DFT results

Compound & Theory & Spacing between the uppermost valence band and the next one of like spin [eV] \\
\hline
åkermanite-type Sr$_2$CuSi$_2$O$_7$ & r2SCAN & 0.00 \\